Computed values

[r2SCAN on HSE06 geometries] anatase (TiO₂), (N_O + Y_Ti) complex, charge +1, spin 1/2, about Cs symmetry, nucleus: Ti with 5 O at 1.79 to 2.03 Å and 1 N at 2.13 Å, 2.13 Å from the atom with the most spin: nuclear quadrupole coupling constant C_Q of ⁴⁷Ti = 31.3 MHz, N↑ − N↓ in the atom's Voronoi cell = -0.007 electrons
[HSE06] tetragonal SrTiO₃, Pt_Ti defect, charge -1, spin 1/2, about C1 symmetry, nucleus: Ti with 6 O at 1.81 to 2.06 Å, 3.94 Å from the atom with the most spin (remark: not checked against measurements; some of the distortion may be the host's own): nuclear quadrupole coupling constant C_Q of ⁴⁷Ti = -33.1 MHz, quadrupolar asymmetry parameter η_Q = 0.10
[HSE06] periclase (MgO), Ti_Mg defect, charge +1, spin 1/2, about D4h symmetry, nucleus: Ti with 6 O at 2.01 to 2.09 Å, part of the defect and with the most spin (remark: not checked against measurements): nuclear quadrupole coupling constant C_Q of ⁴⁷Ti = 35.6 MHz, quadrupolar asymmetry parameter η_Q = 0.00